## Al3Y (P6_3/mmc), carbon interstitial neighboring a vacancy on the yttrium sublattice (C_i–V_Y)
r²SCAN + defect scattering theory results
remark: not checked against measurements; probably only metastable against splitting into two defects; another form has nearly the same energy
isotropic average of the dilute-limit defect resistivity per at.%: 51.0 μΩ cm per at.%
Δρ_0,a/c in the dilute limit: 66.4 μΩ cm per at.%
c-axis residual resistivity per atomic percent in the dilute limit: 20.1 μΩ cm per at.%